Calculated properties

When the nickel cobalt iridium oxide NiCoIr2O6 (P1, no. 1) is calculated with r²SCAN+U, the formation energy from the elements is -1.00 eV/atom.